double perovskite LiLa2ReO6, neutral vacancy on the oxygen sublattice (V_{O}) (site 2 of 3), 40-site supercell, all Δμ = 0 relative to the elemental phases | DFT (PBEsol) | E_form: 5.20 eV
MgMnBi2S4Cl2 (C2/m, #12), neutral vacancy on the sulfur sublattice (V_{S}) (4-fold site), 30-site supercell, all Δμ = 0 relative to the elemental phases | PET-OMat-S (machine-learned potential) (remark: not the ground state) | E_form: 1.85 eV
Ga6TeSe5 (P3m1), neutral Se vacancy (site 3 of 5), 36-atom cell, from the pure elements | HSE06+D3(BJ) (remark: doubtful: it includes the strain energy of another functional's geometry) | E_form: 3.67 eV
Y4ZnN3 (P63/mmc), neutral Zn vacancy, 48-atom cell, from the pure elements | r2SCAN meta-GGA | E_form: 0.89 eV
Ba4As (I4/m, #87), neutral vacancy on the arsenic sublattice (V_{As}), 25-atom cell, Ba-rich growth conditions | SOGGA11 (remark: doubtful: it includes the strain energy of another functional's geometry) | E_form: 1.07 eV
Zr7C2N5 (P-1), neutral H interstitial, 28-atom cell, from the pure elements | DFT-LDA (remark: doubtful: it includes the strain energy of another functional's geometry) | E_form: 0.84 eV
Hf4N5 (I4/m), neutral N vacancy (5-fold site), 36-atom cell, N-rich | DFT (PBEsol) | E_form: 3.61 eV
NiCu2Al (Cm, #8), neutral antisite copper on the nickel sublattice (Cu_{Ni}), 36-site supercell, all Δμ = 0 relative to the elemental phases | r2SCAN meta-GGA | E_form: 0.23 eV
Y2Ga3Al3 (R-3m, #166), neutral antisite yttrium on the gallium sublattice (Y_{Ga}), 32-site supercell, all Δμ = 0 relative to the elemental phases | PET-OMAD-S (machine-learned potential) | E_form: 0.19 eV
RbKZnGe (Amm2), neutral Ge vacancy (site 1 of 2), 32-atom cell, from the pure elements | AM05 (remark: doubtful: it includes the strain energy of another functional's geometry) | E_form: 2.13 eV
SnMoTe4 (P-6m2, #187), neutral interstitial tin (Sn_{i}), 24-site supercell, all Δμ = 0 relative to the elemental phases | DFT-LDA (remark: doubtful: it includes the strain energy of another functional's geometry) | E_form: -0.46 eV
MgTi2Ir2Co2Al (P-4m2, #115), neutral antisite cobalt on the magnesium sublattice (Co_{Mg}), 32-site supercell, all Δμ = 0 relative to the elemental phases | GAM (remark: doubtful: it includes the strain energy of another functional's geometry) | E_form: 0.55 eV